First-principles data

* VTaSnS6, sheet: LDA E_form -0.8 eV per atom
* InGaO3 (R3): MACE-MPA-0 (machine-learned potential) E_form -1.8 eV per atom
* rhombohedral Ga4As3 (R-3m, No. 166): PBE E_form -0.1 eV per atom
* La2CdSi (Amm2): PET-OMAD-S (machine-learned potential) E_form -0.5 eV per atom
* trigonal AuKBr2 (P-3m1, No. 164): PBE E_form -0.8 eV per atom
* monoclinic NiPtCo2Si4 (Pm, No. 6): LDA E_form -0.7 eV per atom
* monoclinic Pt2SnHfS8 (C2/m, No. 12): PBE E_form -0.6 eV per atom
* BaSrPdO3 (Imm2): PBE (remark: doubtful: it includes the strain energy of another functional's geometry) E_form -2.0 eV per atom